DFT results

PBEsol ΔSCF on r²SCAN+rVV10 geometries predicts that a surface Hf atom (bonded to 5 O and F, and to Cl of the adsorbate; 3.4 Å below the adsorbate-free surface's top heavy atom) beside intact adsorbed SiCl4 on amorphous HfO2 with 6.7 F atoms/nm² (coverage 0.84 × 10¹⁴ cm⁻²) (remark: its lab check passed, but had no case like this; one small patch, and a learned potential made the glass; the surface is metastable, as it has a lower form; at best metastable, as a reacted form is lower; less sure for a transition metal in a compound) has a Hf 4f7/2 core-level shift with respect to the substrate line of 0.66 eV.